A chemically disordered alloy of CuIn0.9Al0.1Te2 [I-42d, No. 122] was studied in r²SCAN+rVV10, where its enthalpy of mixing equals 1.3 meV/atom, its solid-solution interaction parameter W equals 0.059 eV per shared site, its mass density equals 5.97 g/cm3 and its relative volume of mixing ΔV_mix/V_Vegard equals 0.0 %.
A chemically disordered alloy of Mn0.233Sc0.767Ni [Pm-3m, No. 221] was studied in r2SCAN meta-GGA, where its enthalpy of mixing equals 31.2 meV/atom, its solid-solution interaction parameter W equals 0.349 eV per shared site, its net spin magnetization equals 0.56 μB per atom, its mass density equals 5.94 g/cm3 and its relative volume of mixing ΔV_mix/V_Vegard equals 0.1 %.
A chemically disordered alloy of Co0.733Ru0.267Ga [Pm-3m, No. 221] was studied in r2SCAN meta-GGA, where its enthalpy of mixing equals 1.7 meV/atom, its solid-solution interaction parameter W equals 0.017 eV per shared site, its mass density equals 9.55 g/cm3 and its relative volume of mixing ΔV_mix/V_Vegard equals 0.3 %.
A chemically disordered alloy of BiFe0.25Al0.75O3 [R3c, No. 161] was studied in r²SCAN+U, where its enthalpy of mixing equals 11.4 meV/atom, its solid-solution interaction parameter W equals 0.304 eV per shared site, its net spin magnetization equals 0.00 μB per atom, its mass density equals 8.40 g/cm3 and its relative volume of mixing ΔV_mix/V_Vegard equals 0.3 %.
Within r2SCAN meta-GGA, a chemically disordered alloy of BaZr0.762Sn0.238O3 [Pm-3m, No. 221] is found to have an enthalpy of mixing of -10.3 meV/atom, a solid-solution interaction parameter W of -0.284 eV per shared site, a mass density of 6.41 g/cm3 and a relative volume of mixing ΔV_mix/V_Vegard of 0.0 %.
A random alloy of ZnO0.967S0.033 [P63mc] was studied in r2SCAN meta-GGA, where its enthalpy of mixing equals 11.3 meV/atom, its solid-solution interaction parameter W equals 0.700 eV per shared site, its mass density equals 5.66 g/cm3 and its relative volume of mixing ΔV_mix/V_Vegard equals -0.1 %.
Within r2SCAN meta-GGA, a chemically disordered alloy of (In0.75Rh0.25)2O3 [R-3c, No. 167] is found to have an enthalpy of mixing of 35.2 meV/atom, a solid-solution interaction parameter W of 0.470 eV per shared site, a mass density of 7.40 g/cm3 and a relative volume of mixing ΔV_mix/V_Vegard of 0.0 %.
A chemically disordered alloy of (Sc0.25In0.75)2Ge2O7 [C2/m, No. 12] was studied in r2SCAN meta-GGA, where its enthalpy of mixing equals 0.1 meV/atom, its solid-solution interaction parameter W equals 0.002 eV per shared site, its mass density equals 5.32 g/cm3 and its relative volume of mixing ΔV_mix/V_Vegard equals -0.2 %.
Within r²SCAN+rVV10, a random alloy of CdSe0.1Te0.9 [P63mc] is found to have an enthalpy of mixing of 3.7 meV/atom, a solid-solution interaction parameter W of 0.083 eV per shared site, a mass density of 5.75 g/cm3 and a relative volume of mixing ΔV_mix/V_Vegard of -0.1 %.
Within r²SCAN+U, a chemically disordered alloy of Co0.75Zn0.25PtF6 [R-3, No. 148] is found to have an enthalpy of mixing of 0.1 meV/atom, a solid-solution interaction parameter W of 0.003 eV per shared site, a net spin magnetization of 0.28 μB per atom, a mass density of 6.22 g/cm3 and a relative volume of mixing ΔV_mix/V_Vegard of 0.0 %.
A random alloy of CuIn0.25Ga0.75Se2 [I-42d] was studied in r2SCAN meta-GGA, where its enthalpy of mixing equals 4.1 meV/atom, its solid-solution interaction parameter W equals 0.088 eV per shared site, its mass density equals 5.58 g/cm3 and its relative volume of mixing ΔV_mix/V_Vegard equals 0.0 %.
Within r2SCAN meta-GGA, a chemically disordered alloy of CaAg0.5Pt0.5Sb [Pnma, No. 62] is found to have an enthalpy of mixing of 44.1 meV/atom, a solid-solution interaction parameter W of 0.529 eV per shared site, a mass density of 7.34 g/cm3 and a relative volume of mixing ΔV_mix/V_Vegard of 0.0 %.
Within r²SCAN+rVV10, a chemically disordered alloy of Zn(In0.75Al0.25)2Te4 [I-4, No. 82] is found to have an enthalpy of mixing of 2.0 meV/atom, a solid-solution interaction parameter W of 0.038 eV per shared site, a mass density of 5.53 g/cm3 and a relative volume of mixing ΔV_mix/V_Vegard of 0.0 %.
A chemically disordered alloy of LaCuPdSi2 [I4/mmm, No. 139] was studied in r2SCAN meta-GGA, where its enthalpy of mixing equals -2.1 meV/atom, its solid-solution interaction parameter W equals -0.021 eV per shared site, its mass density equals 6.85 g/cm3 and its relative volume of mixing ΔV_mix/V_Vegard equals 0.3 %.